DFT results

[MACE-MPA-0 (machine-learned potential)] Mn5BeTe6 (Cm) (remark: not the ground state): bulk modulus = 43 GPa
[GGA-PBEsol] V₂TiC₂, (11-20) thin film, about 7 Å thick, orientation given in the ordered crystal's axes, with molybdenum in place of the outermost titanium: mean distance to the nearest neighbour = 1.975 Å, height between the outermost atoms = 5.983 Å, distance from a replaced site to the nearest atom of the rest of the film = 2.016 Å
[BEEF-vdW] IrRu₄ (R-3m), (10-11) face, slab thickness = 9.2 Å: density of states within about 0.2 eV of the Fermi level = 1.332 states/eV per atom
[HSE06] Al₃AgNi₂ (P3m1), Ni_Ag⁰, 24-atom supercell, elemental reference states (remark: doubtful: it includes the strain energy of another functional's geometry): formation energy = -0.2 eV
[GGA-PBEsol] CoFe₃P₄ (Pm), Mn_Co, 1/4 substitution: substitution energy = 0.2 eV
[SOGGA11] InTa₃ (Pm-3n), Va_Ta⁰, 32-atom simulation cell: density of states within about 0.4 eV of the Fermi level = 1.106 states/eV per atom
[PET-OMAD-S+D3(BJ) (machine-learned potential)] CdBe₂Se₃ (Fdd2): lowest optical phonon at the zone centre (negative if imaginary) = 47.83 cm⁻¹
[EV93] Ni₂CoFe (P-3m1), (11-20) face, slab thickness = 3.7 Å: work function = 3.8 eV